Simulation summary

formula; symmetry; method; remark; energy relative to the composition-weighted average of Hf2ZrN4 and Hf2SnN4 in their Cmcm forms [meV per atom]
SnZrHf4N8; Amm2; r2SCAN; doubtful: the cell and its end members may not have kept one structure; -6.818